Computed values

We ran optB86b-vdW on In$_{3}$GaTeSe$_{3}$ in Cm, monoclinic (remark: doubtful: the gap is so narrow that the bands may be inverted) and found that its electron effective mass is 0.06 mₑ.
When RbMgLaMoO6 in F-43m is calculated with revTPSS, the electron effective mass is 1.01 mₑ.
When CrAlO$_{2}$Cl$_{2}$ in Pmm2, orthorhombic (+3% uniaxial strain along [010], other dimensions held) is calculated with SCAN, the electron effective mass is 1.47 mₑ.
We ran DFT (PBEsol) on CdZnSi$_{2}$O$_{6}$ in R3, rhombohedral and found that its electron effective mass is 0.31 mₑ.
When bismuth sulfide (BiS$_{2}$) in C2/m, monoclinic (+1.6% uniaxial strain along [100]) is calculated with SCAN (remark: doubtful), the electron effective mass is 0.37 mₑ.
We ran rev-vdW-DF2 on H$_{2}$SO$_{4}$ in P2$_{1}$2$_{1}$2$_{1}$, orthorhombic and found that its electron effective mass is 0.57 mₑ.
We ran DFT (PBE) on MgZnGa4O8 in F-43m and found that its electron effective mass is 0.26 mₑ.
We ran DFT (PBEsol) on In$_{3}$AlP$_{3}$As in Aem2, orthorhombic and found that its electron effective mass is 0.07 mₑ.
When hafnium platinum silicide (HfPtSi) in F$\bar{4}$3m, cubic is calculated with DFT (PBEsol), the electron effective mass is 1.03 mₑ.
We ran DFT (PBE) on GeSi$_{3}$O$_{8}$ in P3, trigonal (-1.5% biaxial strain in the (0001) plane) and found that its electron effective mass is 0.63 mₑ.
When scandium indium gallium nitride (Sc$_{2}$In$_{3}$GaN$_{6}$) in Cm, monoclinic is calculated with DFT (PBE), the electron effective mass is 0.11 mₑ.
When sodium lithium niobium oxide (NaLiNb$_{2}$O$_{6}$) in R3, rhombohedral (+1.6% biaxial strain in the (11-20) plane) is calculated with revPBE, the electron effective mass is 1.09 mₑ.
We ran GLLB-SC on matlockite (PbFCl) in P4/nmm (+3% biaxial strain in the (001) plane, other dimensions held) and found that its electron effective mass is 0.55 mₑ.
We ran DFT (PBE) on Sr$_{2}$HgB$_{2}$O$_{6}$ in R$\bar{3}$m, rhombohedral (-2% biaxial strain in the (0001) plane) and found that its electron effective mass is 0.36 mₑ.
When indium gallium aluminum nitride (In$_{2}$GaAl$_{3}$N$_{6}$) in Cm, monoclinic (+1.5% shear strain between [100] and [010]) is calculated with PBE+D3, the electron effective mass is 0.21 mₑ.
When hafnium titanium oxide (HfTiO$_{4}$) in P$\bar{4}$m2, tetragonal (at 3 GPa) is calculated with DFT (r2SCAN) (remark: doubtful), the electron effective mass is 1.17 mₑ.